DFT results

PET-MAD-S 1.6 (machine-learned potential) run on SrAu₂AgZn₂ (P3̄m1, trigonal) finished: volume per atom = 20.7 A^3/atom
PET-OMat-S (machine-learned potential) run on MgY₂Rh₃(101̄0) slab (P3̄m1, trigonal), t_film = 12.1 Å finished: specific surface energy = 1.39 J/m2
HSE06 run on PbPoMnO₆ (P312, trigonal), Oᵢ×, 27-atom supercell finished: computed occupied-unoccupied gap = 1.044 eV, total magnetization of the cell = 11 μB, maximum site-projected spin moment = 2.926 μB
r2SCAN run on PtCoO₂ (R3̄m, rhombohedral), Re_Co, 1/7 substitution finished: maximum site-projected spin moment = 2.311 μB
TM run on Tl₂PtCl₆(111) slab (Fm3̄m, cubic), t_film = 22.4 Å finished: VBM depth below vacuum = 6.80 eV
PBEsol run on Au₅Ag₂In₃ (C2/c, monoclinic) finished: DOS near EF (about ±0.4 eV) = 0.300 states/eV per atom
MS-B86bl run on Yb₂MnSe₄ (I4₁/amd, tetragonal) (remark: 4f moments left out) finished: DOS near EF (about ±0.4 eV) = 0.011 states/eV per atom, maximum site-projected spin moment = 4.304 μB
HISS run on Ir₂NiGe₄, (001)-oriented slab, about 11 Å thick, orientation given in the ordered crystal's axes, with ruthenium in place of the outermost iridium finished: DOS near EF (about ±0.2 eV) = 0.379 states/eV per atom
vdW-DF2 run on LaNi₂Ga, (101̄0)-oriented slab, about 11 Å thick, orientation given in the ordered crystal's axes, with lutetium in place of the outermost lanthanum finished: DOS near EF (about ±0.2 eV) = 0.802 states/eV per atom
HSE06 run on Ca₈BiSb₅ (I4̄, tetragonal), Sn_Sb (site 1 of 2), 1/10 substitution (remark: doubtful: it includes the strain energy of another functional's geometry) finished: substitution energy E_sub = 1.29 eV
r²SCAN+SOC run on LaPt3Al2 (P6/mmm) finished: DOS near EF (about ±0.4 eV) = 0.348 states/eV per atom
PET-OMat-S (machine-learned potential) run on Ti₂IrSi₂ (P4/mbm, tetragonal), Au_Ir, 1/8 substitution finished: substitution energy E_sub = 1.74 eV
WC run on Ti₂PtSi₂(100) slab (P4/mbm, tetragonal), t_film = 6.2 Å (remark: doubtful: it includes the strain energy of another functional's geometry) finished: specific surface energy = 2.29 J/m2
LDA run on Co₇Cu (R3̄m, rhombohedral), Ga_Co (site 4 of 4), 14.3% Ga-doped finished: DOS near EF (about ±0.4 eV) = 1.060 states/eV per atom, spin polarization around the Fermi energy = -55.16 %, total magnetization of the cell = 9.338 μB, maximum site-projected spin moment = 1.627 μB
HSE06 run on AlPSiS, Si_Al× in a sheet, 48-atom supercell (remark: doubtful) finished: total magnetization of the cell = 1 μB
HSE06 run on TaNi₂Ga (Fm3̄m, cubic) (remark: doubtful: it includes the strain energy of another functional's geometry) finished: formation enthalpy = -0.41 eV/atom